Calculated properties

We ran OFR2 on Hf3Al5B in R32 and found that its cell volume per atom is 16.1 A^3/atom.
When Ti2C in P-3m1 is calculated with GGA-PBEsol, the cell volume per atom is 12.9 A^3/atom.
When BaLu2As2 in I4/mmm is calculated with GGA-PBEsol, the cell volume per atom is 27.7 A^3/atom.
We ran HSE on BeZn2SeTe2 in Imm2 and found that its cell volume per atom is 24.6 A^3/atom.